Calculated properties

4H-SiC(0001) with 1 ML of H (one atop each surface Si), reaction Si-H* + aniline → Si-NHPh* + H2, cell footprint 0.98 nm², gas pressure set to 10 Pa
functional: transition-state theory on rev-vdW-DF2//r²SCAN+rVV10
remark: this method missed its lab check on sticking probabilities; on the hexagonally stacked one of this polytype's two terraces
Arrhenius activation energy for reaction from the adsorbed state (250 °C): 1.91 eV
lg(k/s⁻¹) for the reaction starting from the adsorbed state, 250 °C: -7.1
log10 of the backward rate constant (s⁻¹) at 250 °C: -9.4
log10 of the reactive sticking coefficient at 250 °C: -20.4